First-principles data

Compound  Space group  Functional  Remark  Result  experimental value
CdS2Te2Zn3  R3m, rhombohedral  vdW-DF-cx  -  volume 25 Å³/atom  -
CdS (cadmium sulfide)  R3m, rhombohedral  PBEsol+U  doubtful  mean electronic relative permittivity 6.382; long-wavelength refractive index (mean over directions) 2.526  CdS (P63mc): refractive index 2.32; CdS (wurtzite, P63mc): electronic permittivity 5.32 (298 K)
Rh3RuSn8  P422, tetragonal  r2SCAN meta-GGA  -  density of states within about 0.4 eV of the Fermi level 0.381 states/eV per atom; highest zone-centre vibration of the computed cell 238.7 cm⁻¹  -
Ge2In3Sb3Sn  R3, rhombohedral  GGA-PBEsol  -  density of states within about 0.4 eV of the Fermi level 0.377 states/eV per atom; shear modulus (Hill average) 19.48 GPa; Young's modulus (Hill average) 51.09 GPa; highest zone-centre vibration of the computed cell 156.4 cm⁻¹; energy of mixing from InSnSb and InGeSb in the P3m1 structure 6.728 meV/atom; Poisson's ratio (Hill average) 0.312  -